- silicon adatom layer on the CoSi$_{2}$(110) surface exposing both cobalt and silicon, surface cell area 1.21 nm²: r²SCAN+rVV10//rev-vdW-DF2 (remark: not checked against measurements; lies above a mixture of thinner and denser layers in rev-vdW-DF2) average formation energy per adsorbate at a coverage of 2.5 nm⁻², relative to gas-phase SiH$_{4}$ and H$_{2}$ -0.28 eV, average formation energy per adsorbate at a coverage of 4.9 nm⁻², relative to gas-phase SiH$_{4}$ and H$_{2}$ -0.32 eV, average formation energy per adsorbate at a coverage of 7.4 nm⁻², relative to gas-phase SiH$_{4}$ and H$_{2}$ -0.27 eV, average formation energy per adsorbate at a coverage of 9.9 nm⁻², relative to gas-phase SiH$_{4}$ and H$_{2}$ -0.30 eV
- CHC adlayer on the Si-terminated Mo$_{3}$Si (110) facet, surface cell area 1.35 nm²: optB88-vdW//rev-vdW-DF2 (remark: not checked against measurements; the surface itself rearranges; at best metastable in rev-vdW-DF2; a forced packing, past saturation) average formation energy per adsorbate at a coverage of 12.6 nm⁻², relative to gas-phase CH$_{4}$ and H$_{2}$ 3.59 eV, average formation energy per adsorbate at a coverage of 13.3 nm⁻², relative to gas-phase CH$_{4}$ and H$_{2}$ 4.06 eV